Within CAM-B3LYP, tin on the aluminum site (Sn_Al) (site 1 of 2) in CaAl2O4 (monocalcium aluminate) (space group P21/m) (sublattice concentration 1/8) (remark: doubtful) is found to have a theoretical widest DOS gap near the Fermi level EF of 4.105 eV. A neutral sulfur self-interstitial (S_i) in MgS (magnesium sulfide) (space group Pmmn) (supercell of 72 atoms) was studied in HSEsol, where its theoretical widest DOS gap near the Fermi level EF equals 3.533 eV and its theoretical energy separation between the highest filled and lowest empty states equals 3.533 eV.